Computed values

Task: estimate the r2SCAN ΔSCF on r2SCAN+rVV10 geometries result for an O atom (bonded to Ru, and to O and Hf of the surface) of intact adsorbed RuO4 on clean (001) face of HfO2 in the monoclinic phase (coverage = 0.95/nm2) (remark: its lab check passed, but had no case like this; the surface is metastable, as it has a lower form; a bond of the surface opens).
Answer: O 1s initial-state shift vs. the substrate line 3.36 eV

Q: What does r2SCAN ΔSCF on r2SCAN+rVV10 geometries give for an O atom (in C9H17N2O3Zr; bonded to H and O; accepting an H bond from O, donating an H bond to O) of the adsorbed product of the step O-Zr(C5H5)(NMe2)2* + O3 → O-Zr(C5H5)(NMe2)(NMeCH2-OOOH)* (earlier: ZrCp(NMe2)3 binds at O-H and loses NMe2 as HNMe2) on hydroxylated (-111) face of monoclinic-phase ZrO2 bearing 4.5 bridging OH groups per square nanometer (coverage = 0.75/nm2) (remark: not checked against measurements; the product may have lower forms)?
A: The initial-state (IS) contribution to the O 1s core-electron binding energy (CEBE) shift from O bound to another O atom in gaseous O3 is -1.14 eV.

Q: What does r2SCAN ΔSCF on r2SCAN+rVV10 geometries give for an O atom (bonded to H and O, and to Si of the surface) of intact adsorbed H2O2 on bare (0001) β-Si3N4 (coverage = 0.67/nm2) (remark: not checked against measurements; the surface is metastable, as it has a lower form; at best metastable, as a reacted form is lower)?
A: The initial-state effect on the oxygen 1s binding-energy shift with respect to O bound to H and O in gas-phase H2O2 is 2.97 eV.

Q: What does r2SCAN ΔSCF on r2SCAN+rVV10 geometries give for a surface O atom (bonded to Ga, and to Mo of the adsorbate; 1.7 Å below the adsorbate-free surface's top heavy atom) beside intact adsorbed MoF6 on hydroxyl-terminated beta-Ga2O3 (010) surface carrying 5.8 OH/nm² at terminal sites and 5.8 OH/nm² at bridging sites (coverage = 0.73/nm2) (remark: its lab check passed, but had no case like this; at best metastable, as a reacted form is lower; a bond of the surface opens)?
A: The O 1s initial-state shift vs. the substrate line is 1.93 eV.

Q: What does PBEsol ΔSCF on HSE06 geometries give for an O atom (bonded to 3 Zr at 2.05 to 2.11 Å; 2.3 Å from the defect's centre; 1.6 Å into the amorphous ZrO2 from the interface) at an O vacancy (charge -1; spin moment 1 μB; 1.9 Å into the amorphous ZrO2 from the interface) in a stack of non-crystalline ZrO2 layer over a non-crystalline Al2O3 underlayer (remark: atoms' shifts narrowly missed their lab check; one small model of the interface)?
A: The initial-state component of the O 1s CLS vs. the same atom in the defect-free cell is -0.01 eV and the final-state contribution to the O 1s core-level shift relative to the same atom without the defect is -0.23 eV.

Task: estimate the r2SCAN ΔSCF on r2SCAN+rVV10 geometries result for a surface O atom (bonded to H and La, and to Hf of the adsorbate; donating an H bond to O; 0.2 Å above the adsorbate-free surface's top heavy atom) beside the adsorbed product of the step O-Hf(C5H5)(NMe2)2* + H2O → O-Hf(C5H5)(NMe2)(OH)* + HNMe2 (earlier: HfCp(NMe2)3 binds at O-H and loses NMe2 as HNMe2) on hexagonal La2O3(0001) hydroxylated to 10.0 OH groups/nm² (coverage = 0.83/nm2) (remark: its lab check passed, but had no case like this; one of several forms of this termination; the surface is metastable, as it has a lower form; the substrate's O line converged slowly; the product may have lower forms).
Answer: O 1s initial-state shift vs. the substrate line 1.24 eV

Q: What does PBEsol ΔSCF on HSE06 geometries give for an O atom (bonded to 1 Si at 1.60 Å and 1 Ga at 1.84 Å with an angle of 124°; 3.5 Å from the defect's centre; 0.7 Å into the amorphous SiO2 from the interface) at an N vacancy with added 2 H (charge 0; spin moment 1 μB; 0.3 Å into the amorphous SiO2 from the interface) in a stack of SiO2-covered GaN(1-100) (remark: atoms' shifts narrowly missed their lab check; one small model of the interface; atoms move off their sites; a lower structure may be missing)?
A: The initial-state component of the O 1s CLS vs. the same atom in the defect-free cell is 0.05 eV and the final-state contribution to the O 1s core-level shift relative to the same atom without the defect is -0.08 eV.

Task: estimate the PBEsol ΔSCF on HSE06 geometries result for an O atom (bonded to 2 Ge at 1.75 Å with an angle of 123°; 3.7 Å from the defect's centre; 1.8 Å into the amorphous GeO2 from the interface) at a Ge dangling bond (backed by three Ge) (charge 0; spin moment 1 μB; at the interface) in a stack of Ge(001)–GeO2 interface model 2 (remark: atoms' shifts narrowly missed their lab check; one small model of the interface).
Answer: O 1s initial-state shift with respect to the average binding energy in the interior of the amorphous GeO2 without the defect -0.15 eV and final-state relaxation component of the oxygen 1s photoemission shift from the average line inside the amorphous GeO2 before the defect is introduced -0.55 eV